Si(100)-(2×1) with two H per dimer, one on each dimer atom, reaction SiMe3(NMe2) → SiMe3* + NMe2* (opening one of the surface's Si-Si bonds; SiMe3(NMe2) = (dimethylamino)trimethylsilane), 1.18 nm² periodic slab model by r2SCAN+rVV10 (remark: this method missed its lab check on barriers) -> activation energy Ea referenced to the adsorbed state 2.03 eV, ETS − E(separated reactants) 1.59 eV
(101)-oriented α-cristobalite SiO₂ with 4.9 single surface silanol groups per square nanometer, etch step (*O)3SiF + HCOOH(g) → (*O)2SiF(OCHO) + *OH (HCOOH breaking the Si-O back bond), lateral cell size: 1.63 nm² by HSE06-D3(BJ)//r2SCAN+rVV10 (remark: r2SCAN+rVV10 missed its lab check on barriers) -> forward barrier from the adsorbed state 1.48 eV, relative TS energy (separated reactants = 0) 0.79 eV, backward barrier 0.10 eV